We ran r2SCAN meta-GGA on In2AlP3 (P-3m1) (-2% biaxial strain in the (0001) plane) and found that its basal-plane resistivity due to electron-phonon scattering at 300 K is 48.97 μΩ·cm, its ρ_c (phonon-limited, 300 K) is 56.31 μΩ·cm, its e-ph coupling constant is 1.086 and its electron MFP at 300 K is 2.858 nm. When Rh3Ti2Y (P4/mmm) (using the YHf2Rh3 cell parameters) is calculated with DFT (PBEsol), the N(E) within ~0.2 eV of E_F is 0.946 states/eV per atom. We ran LAK on Al2PtRu (P4/mmm) and found that its volume per atom is 14 Å³ per atom. We ran PET-OMAD-S (machine-learned potential) on Sn4AgZn3Sc4 (Imm2) and found that its formation energy from the elements is -0.5 eV per atom. We ran DFT (PBEsol) on BeZn3S4 (R3m) (+2.4% uniaxial strain along [1-100], other dimensions held) and found that its low-frequency dielectric constant is 9. We ran PET-OMat-S (machine-learned potential) on Nb5W (Cmmm) and found that its volume per atom is 18 Å³ per atom. When Al4TiSc (F-43m) is calculated with r2SCAN meta-GGA, the mass density is 3.291 g/cm³, the average nearest-neighbour interatomic distance is 2.763 angstrom, the unit-cell edge length a is 7.400 angstrom and the mean Ti-site bond distance (CN = 16) is 3.102 angstrom. When Pt2MnMg (Cmmm) is calculated with DFT (PBEsol) (remark: doubtful: it relaxed to a cell whose proportions differ from the given one's by over 8%), the N(E) within ~0.4 eV of E_F is 0.404 states/eV per atom, the spin polarization near the Fermi level is 3.51 %, the highest Γ-point phonon frequency of the simulation cell is 310.0 1/cm and the maximum local spin moment is 3.790 μB. When TePI (P3m1) (on the lattice of TeAsI) is calculated with DFT-LDA, the calculated band-gap energy is 0.8 eV. We ran DFT (PBEsol) on CsCo2P2 (I4/mmm) and found that its N(E) within ~0.2 eV of E_F is 0.433 states/eV per atom. When Cs2TeBr4I2 (I4/mmm) is calculated with r2SCAN+rVV10, the orientationally averaged effective hole mass (harmonic average) is 0.994 m₀. We ran DFT-LDA on AuKTe (F-43m) (remark: without LO-TO splitting) and found that its highest Γ-point phonon frequency is 179 1/cm. We ran MACE-MPA-0 (machine-learned potential) on Ni5Ge (C2/m) and found that its bulk elastic modulus is 193 GPa. When Fe2CrCSn (P4/mmm) (-1.5% [001] uniaxial strain) is calculated with DFT-LDA, the calculated band-gap energy is 0.0 eV. When MoO3-II (-1.5% [001] uniaxial strain) is calculated with HISS+SOC, the calculated band-gap energy is 4.0 eV. In experiments on unstrained MoO3 (Pnma), the band gap is 2.9 eV (crystalline). When GaSn2 (C2/m) is calculated with DFT (PBEsol), the N(E) within ~0.2 eV of E_F is 0.473 states/eV per atom, the average electron speed at the Fermi level is 11.70 10⁵ m/s, the directionally averaged bare plasma frequency is 10.10 eV and the orientationally averaged ρλ figure of merit is 6.951 10⁻¹⁶ Ω m². When In3PSb2 (Pmm2) is calculated with r2SCAN meta-GGA, the formation energy from the elements is -0.2 eV per atom. We ran HISS on SnNb (P2_13) and found that its calculated band-gap energy is 0.0 eV. When GaPtNb (F-43m) (-1% [001] uniaxial strain) is calculated with HSE06 hybrid DFT, the calculated band-gap energy is 1.0 eV. When In6P3AsSb2 (P3m1) (-0.5% [1-100] uniaxial strain) is calculated with SG4, the elastic strain energy is 0.074 meV atom⁻¹ and the longitudinal stress in uniaxial tension (+) or compression (−) is -0.241 GPa. When RbKI2O6 (Pm) is calculated with BLYP, the volume per atom is 21 Å³ per atom. When In2Si2S3O3 (P1) (+1% uniaxial strain along [001]) is calculated with r2SCAN meta-GGA, the elastic strain energy is 0.527 meV atom⁻¹ and the longitudinal stress in uniaxial tension (+) or compression (−) is 0.972 GPa. We ran r2SCAN+SOC on GaMn2Cr (Fm-3m) (biaxially strained by +1.2% in the (001) plane) (remark: doubtful: the run may have ended in a false, metastable or unconverged electronic or spin state) and found that its N(E) within ~0.2 eV of E_F is 0.858 states/eV per atom, its maximum local spin moment is 3.817 μB and its largest magnitude of the atomic orbital moment μ_L is 0.021 μB. When PbGe7 (R3) is calculated with PET-OMat-S (machine-learned potential), the elastic tensor component C44 is 29.36 GPa, the Poisson's ratio (Voigt–Reuss–Hill average) is 0.233, the aggregate compressional wave velocity V_P is 3.681 km/s, the v_t (polycrystal) is 2.173 km/s and the elastic-constant Debye temperature T_D is 249.2 K.